r2SCAN+SOC gives an arsenic substitutional on phosphorus (As$_{P}$) (5-fold site) in La$_{2}$Ir$_{2}$Pt$_{2}$P$_{3}$ (space group I$\bar{4}$m2, No. 119) (1 of 12 replaced) (remark: doubtful: it includes the strain energy of another functional's geometry) a ΔE$_{sub}$ of 0.62 eV.